formula & case & functional & remark & result \\
\hline
anatase-type TiO$_2$ with Sn occupying 1 of the Ti sites in 8 formula units & (101) film coherently strained by -2% in plane, Cm space group & DFT (PBEsol) & not checked against measurements & lowest zone-center optical phonon (24-atom cell, no LO-TO splitting) 53 cm-1; highest zone-center optical phonon (24-atom cell, no LO-TO splitting) 827 cm-1 \\
Al(CH3CH(CH2)CH3)3 adsorbed on Al-terminated θ-CuAl2(001) precovered with 2.7 CH3CH(CH2)CH3 per nm² & 1.83 nm² surface supercell & RPBE//rev-vdW-DF2 & the same calculation in rev-vdW-DF2 missed its lab check on clean surfaces; the layer rearranges into a higher form than its reference, and a lower one may exist; it may split as it lands; an adsorbed state may be short-lived; the search may have missed a lower arrangement of the layer & change in adsorption energy from the clean surface (positive if weaker) 1.80 eV \\
H$_3$O⁺-mediated Si–N bond hydrolysis in Si(OH)$_3$–NHSi(CH$_3$)$_3$ (SiCN cluster model) in aqueous solution & with 3 extra explicit water molecules and 1 M etchant, via an associative route & ωB97M-V/C-PCM//B3LYP-D4 & this method missed its lab check & Gibbs energy of the reactant complex relative to the separated reactants (25 °C) 1.2 kJ/mol; Gibbs energy of the intermediate relative to the separated reactants (adduct, 25 °C) 9.6 kJ/mol; Gibbs energy of the second transition state relative to the separated reactants (Si-N breaks and 2 H transfers, 25 °C) 42.4 kJ/mol; Gibbs energy of the product complex relative to the separated reactants (25 °C) -64.6 kJ/mol \\
Si & substitutional S impurity (S$_{Si}$), ground-state configuration in each charge state & hybrid DFT (HSE06) & - & isotropic principal value of the elastic dipole (positive if it expands the crystal) (charge +1, Fermi level at the valence band top) -0.2 eV \\
polar orthorhombic (Pca21) ZrO2 with Ce on 12.5% of the cation sites, with the dopants filling adjacent cation planes in turn, normal to the polar phase's c axis & stress-free, Zr28Ce4O64 cell & DFT-LDA & not checked against measurements & Hill bulk modulus 226 GPa; Hill shear modulus 99 GPa \\
Zr-alloyed SrTiO$_3$ perovskite with 1 Zr on the Ti sublattice per 4 formula units & P4 phase, (001) film, biaxial strain of -2% & r2SCAN+rVV10 & not checked against measurements; for one orientation of the dopants & effective coordination number of Zr 6; largest displacement of Zr from its ideal site 0.03 Å; mean bond length of Ti 1.937 Å; shortest bond of Ti 1.846 Å; effective coordination number of Ti 5.7; largest displacement of Ti from its ideal site 0.16 Å \\
a-In–Ga–Zn–O with cation ratio In:Ga:Zn = 1:3:2 & O atom (bonded to 1 In and 2 Ga at 1.90 to 2.07 Å), undefected host, quenched structure no. 7 & LAK on r2SCAN geometries & such values missed their lab check; a learned potential made the glass & quadrupole coupling C_Q of ¹⁷O 4.47 MHz \\
interstitial O$_2$ in amorphous In-Ga-O (In:Ga = 3:1) & site by a void, relaxed structure for q = 0: triplet O$_2$, zero metal coordination on each O & HISS & a learned potential made the glass; not checked against measurements, and a related check on crystals missed; one site in one model & effective correlation energy U 0.61 eV \\
(0001) face of beta-Si$_3$N$_4$ carrying 6.0 NH$_2$ and 6.0 NH groups per square nanometer & etch step (*N)2(*NH)ZrF + HF(g) + H2O(g) → (*N)2ZrF2···*NH2 + H2O(g) (HF adding across the Zr-N back bond (to *NH), with H2O as the proton's relay; Zr in place of the reacting Si atom; the site also has a dative bond to *NH), 1.50 nm² supercell & transition-state theory on HSE06-D3(BJ)//r2SCAN+rVV10 with a ωB97M-V cluster correction & r2SCAN+rVV10 missed its lab check on barriers & log10 of the rate constant of crossing the barrier in s⁻¹ (from the adsorbed state, 25 °C) 5.1; log10 of the rate constant of crossing the barrier in s⁻¹ (from the adsorbed state, 250 °C) 8.4; log10 of the rate constant of crossing the barrier in s⁻¹ (from the adsorbed state, 600 °C) 10.2 \\
SiH3(NMe2) adsorbed on bare Ti(0001) & coverage 0.84 per nm², reacted: split into SiC2H6N (on Ti) and 3 × H (on Ti), 3 Si-H bonds opened & r2SCAN+rVV10 & the slab's magnetism is unchecked; the slab's magnetism is probably much exaggerated; some Bader basins are ill defined & net Bader charge on the adsorbate's original atoms -3.03 e \\
ZrO$_2$:Y,Sc (antipolar Pbca, Y = 3.12% of cations, Sc = 3.12% of cations, compensating V_O = 1.56% of O sites) & stress-free, Zr$_{30}$YScO$_{63}$ SQS supercell, one configuration & HSE06 on r2SCAN+rVV10 geometries & not checked against measurements & energy relative to the polar Pca21 phase -3.5 meV per formula unit \\
gas-phase DEA reaction IrClBr$_3$ + e⁻ → IrBr$_3$ + Cl⁻ & - & CCSD(T)//ωB97X-D3(BJ) & not checked against measurements; a ground state's spin is unsure & thermochemical threshold energy at 0 K -1.32 eV \\